DFT results

bare molybdenum(110), TaCl5 adsorbed on a full inhibitor layer of butanethiol (bound by BuSH → C4H9S* + ½ H2; 5.9 per nm²), 1.54 nm² slab cell, gas phase at 10 Pa; transition-state theory on optB88-vdW//r2SCAN+rVV10 (remark: not checked against measurements; with estimated vibrations); log10 of the equilibrium site occupancy (fraction of sites) by the intact molecule at 400 °C, neglecting reactions -7.5
reaction O2* → 2 O* on Al-terminated RuAl(100) precovered with 16.7 O per nm², in-plane cell area 1.07 nm²; RPBE//rev-vdW-DF2 (remark: the layer has a lower arrangement that the search missed; the barrier may be too high, as the path starts above the reactants' lowest state; the surface itself rearranges; counts from the reactant's rearranged layer; the top may be too high, as its layer is in a higher form than the reactant's; any barrier to entering the layer is left out; no saddle was found on the path); E_max(proposed path) − E(gas-phase reactant) -1.14 eV